Calculated properties

Task: estimate the r2SCAN result for the R3m phase of InGaZnO₄ with tungsten impurities occupying 6.25% of the indium lattice sites (7.7×10²⁰ per cm³) (crystal with Ga and Zn in separate layers, periodic array of neutral dopants, at the undoped r2SCAN lattice, site symmetry 3m, no spin-orbit coupling) (remark: not checked against measurements; dopant states pin the Fermi level, so the carrier count is an estimate).
Answer: magnetic moment per dopant 2.38 μB, magnetic moment on W 1.82 μB and magnetic moment on W's neighbors 0.01 μB

Q: What does LAK on r2SCAN geometries give for an H atom (neighbours Ga at 1.59 Å (which has 3 O); nearest O at 2.63 and 2.70 Å) at an O vacancy holding one H (charge -1; as H on metal; the missing O was bonded to 1 In and 2 Ga; nearest metals Ga at 1.6 Å, Ga at 1.8 Å, In at 2.3 Å, Zn at 3.2 Å and Zn at 3.2 Å) in amorphous InGaZnO4 of low density (4.75 g/cm³) (remark: such values missed their lab check, which had only other elements; a learned potential made the glass; metals trap two of the electrons, and in HSE06 such forms are almost never as stable as charge +1)?
A: The quadrupole coupling C_Q of ²H is 0.066 MHz and the field-gradient asymmetry η is 0.19.

Q: What does HSE06 on r2SCAN+rVV10 geometries give for Hf₀.₅Zr₀.₅O₂ in the tetragonal P42/nmc structure with Ga replacing 6.25% of the cations, charge-balanced by vacancies on 1.56% of the O sites (epitaxially strained to the (001) plane of the polar phase at 0% biaxial strain, in its own lowest-energy orientation, single Hf₁₅Zr₁₅Ga₂O₆₃ SQS) (remark: not checked against measurements; the tetragonal cell is distorted, and is tetragonal only on average)?
A: The highest filled level relative to the polar Pca21 film's (aligned at the anions) is -0.12 eV and the lowest empty level relative to the polar Pca21 film's (aligned at the anions) is 0.49 eV.

Q: What does scalar-relativistic LDA give for the Cl + Mn system (two neutral atoms in free space) (lowest electronic state found, classical scattering, repulsive part of the potential, vs. center-of-mass energy) (remark: not checked against measurements)?
A: The momentum-transfer cross section (at 100 eV) is 3.00 Å², the momentum-transfer cross section (at 300 eV) is 1.80 Å², the momentum-transfer cross section (at 1000 eV) is 0.917 Å² and the momentum-transfer cross section (at 3000 eV) is 0.426 Å².

Q: What does optB88-vdW//rev-vdW-DF2 give for the reaction Mo((CH3)3CN)(N(CH3)2)2* → Mo(N(CH3)2)2* + (CH3)3CN* on Mo(321) (remark: this method puts whole depositions too far uphill)?
A: The reaction energy (each species adsorbed separately) is -0.76 eV.

Q: What does transition-state theory on rev-vdW-DF2//r2SCAN+rVV10 give for the reaction MoO2Br2 → MoO2Br* + Br* on bare Ru(0001) (1.01 nm² cell, gas at 10 Pa) (remark: this method missed its lab check on sticking probabilities; an upper limit; no saddle was found; the adsorbed molecule has a nearly broken bond)?
A: The log10 of the net rate per site in s⁻¹, ignoring competing reactions (150 °C) is 4.2, the log10 of the net rate per site in s⁻¹, ignoring competing reactions (250 °C) is 4.1, the log10 of the net rate per site in s⁻¹, ignoring competing reactions (350 °C) is 4.1 and the log10 of the net rate per site in s⁻¹, ignoring competing reactions (450 °C) is 4.1.

Q: What does ωB97X-D3(BJ) give for gaseous c-Si6H12⁺ (doublet, cation of: cyclohexasilane)?
A: The zero-point energy is 2.828 eV.

Q: What does r2SCAN on HSE06 geometries give for an interstitial tungsten atom (Wᵢ) in 4H-carborundum [P6₃mc] (4H polytype, charge +3, spin 1/2, about Cs symmetry, nucleus: C with 3 Si at 1.87 to 1.97 Å and 1 W at 1.98 Å, 1.98 Å from the atom with the most spin)?
A: The net spin on the atom (in its Voronoi cell) is 0.119 electrons.

Task: estimate the harmonic transition-state theory on r2SCAN+rVV10//rev-vdW-DF2 result for scission of surface-bound CCCH₂CH(O)CC into surface-bound CCCH₂CHO and C2 on W(110) (remark: the same calculation in rev-vdW-DF2 missed its lab check on barriers; the barrier may be too low, as DFT didn't follow the whole path).
Answer: log10 of the forward rate constant in s⁻¹ (200 °C) 6.4, log10 of the forward rate constant in s⁻¹ (300 °C) 7.7, log10 of the forward rate constant in s⁻¹ (400 °C) 8.6 and log10 of the backward rate constant in s⁻¹ (300 °C, per site at unit coverages) 3.0

Q: What does PBE0-D3(BJ) give for the gas-phase reaction CrO2Cl2 + NH3 → CrO2Cl(NH2) + HCl (remark: not checked against measurements; the barrier from the reactants' complex may be much higher)?
A: The activation enthalpy at 298 K (one step, from separated reactants) is 65.6 kJ/mol and the activation entropy at 298 K and 1 bar (one step, from separated reactants) is -139 J/(mol K).

Q: What does transition-state theory on rev-vdW-DF2//r2SCAN+rVV10 give for the reaction O-SiH2I* + H2O + H2O → O-SiH2(OH)* + HI + H2O (co-reactant's ligand exchange; following O-H* + SiH2I2 → O-SiH2I* + HI; the grafted Si is bonded to one O of the surface) on hydroxylated α-cristobalite SiO₂(101) with 4.9 single silanols per nm² (slab model with a 1.63 nm² lateral cell) (remark: r2SCAN+rVV10 missed its lab check on barriers; a higher saddle may lie on the way; the products lie above the transition state)?
A: The log10 of the rate constant of crossing the barrier in s⁻¹ (from an intermediate, 100 °C) is 6.8, the log10 of the rate constant of crossing the barrier in s⁻¹ (from an intermediate, 200 °C) is 8.3, the log10 of the rate constant of crossing the barrier in s⁻¹ (from an intermediate, 300 °C) is 9.3 and the log10 of the rate constant of crossing the barrier in s⁻¹ (from an intermediate, 400 °C) is 10.1.

Task: estimate the rev-vdW-DF2 result for the band of the Ge-H stretch of GeH bonded to Si (one mode per cell) at the reacting site after the step GeH3* → GeH* + H2(g) (at two bonded surface atoms (Si-GeH3 and Si-H)) on H/Si(110) (H-capped everywhere but the reacting site) (computational cell 1.3 nm² in area) (remark: not checked against measurements; the product may have lower forms).
Answer: infrared intensity (per cell, field normal to the surface) 3.3 km/mol

Q: What does HSE06-D3(BJ)//r2SCAN+rVV10 give for the reaction C4H12NOSi* + H2O → C4H13NOSi + OH* at a full inhibitor layer of bis(dimethylamino)dimethylsilane (bound by SiMe2(NMe2)2 + H* → SiC4H12N* + C2H7N; 3.1 per nm²) on amorphous Ta2O5 with 4.7 OH per nm² (1.27 nm² cell) (remark: r2SCAN+rVV10 missed its lab check on layers' densities and losses; a lower path may exist; one patch of a glass that a learned potential made; the products lie above the transition state; the slab has a lower form)?
A: The activation barrier (from the adsorbed state) is 0.76 eV and the transition-state energy (relative to the separated reactants) is 0.11 eV.

Task: estimate the HSE06 on r2SCAN+rVV10 geometries result for a free-standing (110) film of 7 cation layers cut from polar orthorhombic (Pca21) ZrO2 (polar axis c, bare) (remark: not checked against measurements; the k-mesh can miss a band edge).
Answer: electron affinity (from the bulk band edge, face with the higher vacuum level) 1.43 eV and electron affinity (from the bulk band edge, face with the lower vacuum level) 1.28 eV

Task: estimate the r2SCAN+rVV10//rev-vdW-DF2 result for SiH₃OC(CH₃)(CHC(CH₃)(O))(ads) → SiH₂OC(CH₃)(CHC(CH₃)(O))(ads) + H(ads) on CoSi(100) (Co/Si-terminated) (remark: the same calculation in rev-vdW-DF2 missed its lab check; a lower, chelated state may have been missed; it probably has a faster way to split; the slab's lower magnetic state isn't used).
Answer: activation barrier from the adsorbed reactant 0.22 eV

Task: estimate the r2SCAN result for the 78 O atoms in amorphous Ga-Zn-O with Ga:Zn = 1:5 (melt-quench model no. 1, without defects) (remark: such values missed their lab check; a learned potential made the glass).
Answer: mean size of the quadrupole coupling C_Q of ¹⁷O (over all) 2.99 MHz, mean size of the quadrupole coupling C_Q of ¹⁷O (over the 24 bonded to 3 metals) 4.47 MHz and mean size of the quadrupole coupling C_Q of ¹⁷O (over the 53 bonded to 4 metals) 2.34 MHz

Q: What does r2SCAN give for interstitial H near the interface of SiO2 on Si(001) under 1.5% biaxial tension (within amorphous SiO₂, 5.5 Å off interface 1, attached to 1 O in charge state q = +1, to 1 Si in charge state q = -1) (remark: one site in one model; shallow levels aren't counted)?
A: The stable charge with the Fermi level at the VBM of Si is 1 e and the stable charge with the Fermi level at the CBM of Si is -1 e.

Task: estimate the DD-PBE0 on HSE06 geometries result for the oxygen self-interstitial complexed with a silicon-for-hafnium substitution (Oᵢ–Si_Hf) in m-hafnium(IV) oxide (charge +1, spin 1/2, about C1 symmetry, nucleus: Hf with 8 O at 2.03 to 2.68 Å, 2.68 Å from the atom with the most spin).
Answer: net spin on the atom (in its Voronoi cell) -0.003 electrons

Q: What does ωB97M-V//ωB97X-D3(BJ) give for the gas-phase dissociative electron attachment e⁻ + GeCl4(PMe3) → GeCl4⁻ + PMe3 (remark: not checked against measurements)?
A: The thermochemical threshold energy at 0 K is -1.57 eV.

Task: estimate the RPBE on rescaled rev-vdW-DF2 geometries result for P in place of one Si atom 5.1 Å below the Si-terminated PtSi(011) surface (axes b < a < c) (remark: the same calculation in rev-vdW-DF2 missed its lab check on pure metals).
Answer: substitution energy (P taken from gaseous PH3 minus 3/2 H2, Si returned to solid Si) 1.12 eV

Task: estimate the r2SCAN+rVV10 result for the etch step H(g) → H (on its neighbour Si), with the surface's Ge-Si parted (the first reaction of H• near the Ge-Si back bond of (*Si)2(*SiH)GeH) on Si₀.₅Ge₀.₅(100)-2×1 capped with one H per dimer atom (at a site where one Si atom starts bonded to Si at 2.35, Ge at 2.38, Ge at 2.40, Ge at 2.41 Å, 1.22 nm² cell) (remark: one random arrangement of the alloy).
Answer: zero-point correction to the reaction energy (from the separated reactants to the product) 0.19 eV

Q: What does r2SCAN-D4/SMD//B3LYP-D4 give for the aqueous oxidation of the Si-H bond of Si(OSiH3)(SiH3)(OH)-H (a cluster model of silicon with oxygen) by HO2⁻ (extra explicit H2O: 3, etchant: 1 mol/L, reaction type: multistep oxidation) (remark: this method missed its lab check)?
A: The Gibbs energy of the reactant complex relative to the separated reactants (25 °C) is -20.9 kJ/mol, the Gibbs energy of the first transition state relative to the separated reactants (Si-O forms, 25 °C) is 16.3 kJ/mol, the Gibbs energy of the intermediate relative to the separated reactants (adduct, 25 °C) is -9.0 kJ/mol, the Gibbs energy of the second transition state relative to the separated reactants (H-O forms, Si-H breaks and O-O breaks, 25 °C) is -6.5 kJ/mol and the Gibbs energy of the product complex relative to the separated reactants (25 °C) is -466.0 kJ/mol.

Task: estimate the LAK on r2SCAN geometries result for an O atom (bonded to 4 In; 2.73 Å from the defect) at interstitial H (charge -1; as H on metal; nearest metals In at 2.0 Å, In at 2.0 Å, In at 2.5 Å, In at 3.0 Å and Zn at 3.1 Å) in a-InGaZnO (In:Ga:Zn = 10:1:1) (remark: such values missed their lab check; a learned potential made the glass; usually not the lowest form at this charge).
Answer: quadrupole coupling C_Q of ¹⁷O 2.80 MHz

Q: What does ωB97M-V/SMD//B3LYP-D4 give for the aqueous-phase oxidation, with HO₂⁻ as the oxidant, of the silicon–germanium bond in the Si(OSiH₃)₂(GeH₃)-GeH₃ cluster used to model SiGe under its native oxide (extra explicit H2O: 3, etchant: 1 mol/L, reaction type: multistep oxidation) (remark: this method missed its lab check; no saddle was found, so a constrained structure stands in for it)?
A: The Gibbs energy of the first transition state relative to the separated reactants (Si-O forms, 25 °C) is 33.5 kJ/mol.